Calculated properties

Q: What does r²SCAN+rVV10 with HSE06 band edges give for F-43m ZnS(110) on R-3m Bi2Te3(0001)?
A: The valence band offset of ZnS with respect to Bi2Te3 is -1.05 eV and the conduction band offset of ZnS with respect to Bi2Te3 is 2.10 eV.

Task: estimate the r²SCAN+rVV10 with HSE06 band edges result for KZnF3 (100) [Pm-3m] on top of PbBi2S4 (001) [Pnma].
Answer: valence band offset of KZnF3 with respect to PbBi2S4 -2.38 eV and conduction band offset of KZnF3 with respect to PbBi2S4 2.71 eV

Q: What does r²SCAN+rVV10 with HSE06 band edges give for BaS (100) [Fm-3m] on top of CdZnTe2 (001) [P-4m2] [zincblende (100)]?
A: The valence band offset of BaS with respect to CdZnTe2 is -1.19 eV and the conduction band offset of BaS with respect to CdZnTe2 is 0.342 eV.

Task: estimate the r²SCAN+rVV10 with HSE06 band edges result for P-4m2 InGaP2(100) [zincblende (110)] on I-4 ZnIn2Se4(100).
Answer: valence band offset of InGaP2 with respect to ZnIn2Se4 1.06 eV and conduction band offset of InGaP2 with respect to ZnIn2Se4 1.03 eV

Q: What does r²SCAN+rVV10 with HSE06 band edges give for Ga2O3 (100) [C2/m] on top of BaSnO3 (100) [Pm-3m]?
A: The valence band offset of Ga2O3 with respect to BaSnO3 is -0.722 eV and the conduction band offset of Ga2O3 with respect to BaSnO3 is 0.861 eV.

Q: What does r²SCAN+rVV10 with HSE06 band edges give for ZnO (11-20) [P63mc] on top of Cu3TaS4 (100) [P-43m]?
A: The valence band offset of ZnO with respect to Cu3TaS4 is -0.462 eV and the conduction band offset of ZnO with respect to Cu3TaS4 is -0.787 eV.

Q: What does r²SCAN+rVV10 with HSE06 band edges give for MgBr2 (0001) [P-3m1] on top of YCuS2 (001) [Pnma]?
A: The valence band offset of MgBr2 with respect to YCuS2 is -2.28 eV and the conduction band offset of MgBr2 with respect to YCuS2 is 0.533 eV.

Task: estimate the r²SCAN+rVV10 with HSE06 band edges result for Ba4As2O (001) [I4/mmm] on top of InAs (110) [F-43m].
Answer: valence band offset of Ba4As2O with respect to InAs 0.318 eV and conduction band offset of Ba4As2O with respect to InAs 1.16 eV

Q: What does r²SCAN+rVV10 with HSE06 band edges give for NaBr (100) [Fm-3m] on top of GeTe (100) [Fm-3m], coincidence cell 2?
A: The valence band offset of NaBr with respect to GeTe is -2.63 eV and the conduction band offset of NaBr with respect to GeTe is 2.43 eV.

Task: estimate the r²SCAN+rVV10 with HSE06 band edges result for ZrO2 (100) [P42/nmc] on top of MgF2 (110) [P42/mnm].
Answer: valence band offset of ZrO2 with respect to MgF2 3.25 eV and conduction band offset of ZrO2 with respect to MgF2 -0.688 eV

Task: estimate the r²SCAN+rVV10 with HSE06 band edges result for ScF3 (110) [Pm-3m] on top of ZnGa2O4 (110) [Fd-3m], coincidence cell 2.
Answer: valence band offset of ScF3 with respect to ZnGa2O4 -2.97 eV and conduction band offset of ScF3 with respect to ZnGa2O4 1.40 eV

Q: What does r²SCAN+rVV10 with HSE06 band edges give for CsPbBr3 (010) [Pnma] on top of InP (100) [F-43m]?
A: The valence band offset of CsPbBr3 with respect to InP is 0.145 eV and the conduction band offset of CsPbBr3 with respect to InP is 0.431 eV.